Simulation summary

hydroxylated (0001) surface of α-Al2O3 (15.3 bridging OH per nm²) after OH-to-Br exchange of 10.2 per nm², surface unit cell of 1.37 nm²; r²SCAN+rVV10 (remark: a rebuilt layer, which a real surface needn't reach; from a provisional projection); ICOHP(Br-Al), mean for added Br bonded to 1 Al: -6.56 eV; mean Br-Al bond order (ICOBI) for added Br bonded to 1 Al: 0.90